Computed values

Compound & Case & Functional & Remark & Isotropic ¹⁷O hyperfine coupling a [MHz] & Axial ¹⁷O hyperfine coupling b (A∥ = a + 2b) [MHz] \\
\hline
zircon-type HfSiO$_4$ & oxygen divacancy (VO–VO), charge -1, spin 1/2, about C1 symmetry, nucleus: O with 1 Si at 1.62 Å and 2 Hf at 2.23 to 2.27 Å, 2.27 Å from the atom with the most spin & r²SCAN on HSE06 geometries & this charge is never the stable one; in a test radical the isotropic part was over 25% off the all-electron value & -20.6 & -1.65 \\
monoclinic HfO$_2$ & hafnium-site yttrium (YHf), charge 0, spin 1/2, about C1 symmetry, nucleus: O with 2 Hf at 2.14 to 2.16 Å and 1 Y at 2.37 Å, with the most spin & r²SCAN on HSE06 geometries & a lower, rearranged state exists; in a test radical the isotropic part was over 25% off the all-electron value & -75.9 & -96.8 \\